{"compound": "tetragonal Gd₂RuCd intermetallic", "space_group": "P4/mmm", "method": "r²SCAN", "V/N [Å^3/atom]": 23.4}
{"compound": "Mg3HgCd8Te12", "space_group": "P1", "method": "HSEsol", "heat of formation [eV atom⁻¹]": -0.64}
{"compound": "BaZr(BO3)2", "space_group": "R-3", "method": "HSE06", "computed direct band gap [eV]": 6.16, "crystallographic density Dx [g/cm³]": 4.36, "formation energy ΔEcp relative to the most competing phases [meV per atom]": -25}
{"compound": "LaMgH5", "space_group": "Cmcm", "method": "r²SCAN", "V/N [Å^3/atom]": 9.9}
{"compound": "Ba7SrW16O48(TeO3)8", "space_group": "Cm", "method": "HSE06", "computed Eg^SOC [eV]": 4.15}
{"compound": "Ba3PbSn12O16", "space_group": "P-6", "system": "(10-10) surface", "method": "r²SCAN", "surface energy γ [J/m^2]": 0.36}
{"compound": "monoclinic Fe₃Co₇ intermetallic", "space_group": "C2/m", "method": "r2SCAN+rVV10", "V/N [Å^3/atom]": 11.1}
{"compound": "monoclinic zirconium tantalum carbide Zr₂Ta₂C₃", "space_group": "C2/m", "method": "r²SCAN", "heat of formation [eV atom⁻¹]": -0.86}